Simulation summary

Crystal  Symmetry  Case  Method  Remark  Result
MnLiAsO  Pmma  -  PBEsol  -  net spin moment 0.0 μ_B/atom
MnY2S4  Cmc21  alternating spin-up and spin-down (001) planes  r²SCAN  -  net spin moment 0.0 μ_B/atom
Mo3VSe6Te2  P3m1  -  rev-vdW-DF2  -  DOS within ~0.4 eV of E_F 0.249 states/eV per atom; degree of spin polarisation around E_F -10.88 %; max. atomic spin moment m_s 0.738 μB
Co8AgNiPt2  P2/m  +1% axial strain in the [010] direction  HSE06  -  theoretical E_gap 0.0 eV
BiLiCs2Cl6  Fm-3m  lattice parameters set to Cs2LiInCl6 values  HSE06  -  VRH Poisson's ratio 0.297; longitudinal sound velocity v_l (polycrystalline) 3.448 km s⁻¹; S-wave velocity of the polycrystalline material 1.853 km s⁻¹; Debye temperature Θ_D from the average sound velocity 202.7 K
IrMnLiO6  P312  -  HSE06  doubtful  max. atomic spin moment m_s 2.849 μB
GaCo4  I4/m  -  TM  doubtful: it includes the strain energy of another functional's geometry  ΔH_f -0.1 eV per atom
AlCa3NSb2  Immm  -  revTPSS  -  theoretical E_gap 0.0 eV
AlLa2Te  R-3m  -  PBEsol  without LO-TO splitting  maximum zone-center phonon frequency (no LO-TO splitting) 245 cm^-1
HgCd3Se2Te2  R3m  -3% biaxial strain in the (10-10) plane, other dimensions held  HSE06  -  average nearest-neighbor distance 2.660 Å; distance from tellurium to the closest atom in its first coordination shell 2.744 Å; longest Te–X distance (X = first-shell neighbor) 2.786 Å
NiIrCo2  P4/mmm  -  MACE-MPA-0 (machine-learned potential)  -  Voigt–Reuss–Hill shear modulus 126.2 GPa; E_Hill 320.2 GPa; second-order elastic constant C11 351.8 GPa; second-order elastic constant C12 168.7 GPa; second-order elastic constant C13 169.5 GPa; second-order elastic constant C33 352.7 GPa
Sn2Ir2La  I4/mmm  lattice parameters set to LaIr2Ga2 values  r²SCAN  -  K_0 252 GPa